Simulation summary

1. amorphous In-Ga-Zn oxide (In:Ga:Zn = 1:2:1), Zn atom (bonded to 4 O; 3.95 Å from the defect) at interstitial H (charge -1; as a hydroxyl; nearest metals In at 2.6 Å, In at 2.6 Å, Ga at 2.7 Å, Ga at 2.8 Å and Ga at 3.0 Å): DFT (r2SCAN) (remark: not checked against measurements; a learned potential made the glass; metals trap two of the electrons, and in HSE06 such forms are almost never as stable as charge +1; includes a lasting rearrangement of the glass; without the cell's charged background, about 0.2 eV higher per unit of positive charge; with the core hole its sign may differ) Zn 1s BE shift (initial state only) vs. mean Zn BE of the defect-free film -0.39 eV, Zn 1s binding energy shift in the initial-state approximation, relative to the same atom without the defect -0.63 eV